Compound; Case; Theory; Remark; Overall reaction energy per removed atom [eV]
amorphous GaF3; reaction Ga* + 3 F* + 2 HCOOH(g) → Ga vacancy + GaF(HCOO)2(g) + 2 HF(g) at a top Ga atom (originally bonded to 5 F), 1.39 nm² cell; RPBE//r2SCAN+rVV10; "r2SCAN+rVV10 missed its lab check on which materials etch; one site of one small amorphous model"; 1.47